formula, space group, case, method, remark, result
2H-AgInO2, P63/mmc, -, PBEsol, -, density 7.213 g/cm³; mean distance to the nearest neighbour 2.090 Å; lattice constant a 3.286 Å; lattice constant c 12.54 Å; mean distance from the In site to its 6 nearest neighbours 2.181 Å
rhombohedral Al2GaInO6, "R3, #146", -, PBEsol, -, theoretical smallest direct gap 3.040 eV
orthorhombic Cs2F3H3Pt, "Fmm2, #42", -, PBE0, -, theoretical smallest direct gap 4.992 eV
tetragonal cadmium ferrite, "I41/amd, #141", +1% biaxial strain parallel to (001), PBE, -, largest spin moment on one atom 3.758 μB
GeSi11, Cm, -, GFN1-xTB (tight binding), -, theoretical smallest direct gap 0.563 eV
CdSeO4, Cmcm, +2.25% uniaxial strain along [100], SevenNet-l3i5 (machine-learned potential), -, "energy relative to the unstrained cell 1.909 meV/atom; uniaxial stress, positive in tension 1.769 GPa"
trigonal Al2SeTe, "P3m1, #156", -, r²SCAN, -, hole mass (harmonic mean over directions) 0.431 m_e
EuZnAlP2, P21/m, -, PBE, doubtful, density of states within about 0.2 eV of the Fermi level 0.313 states/eV per atom; spin polarisation near the Fermi level 18.34 %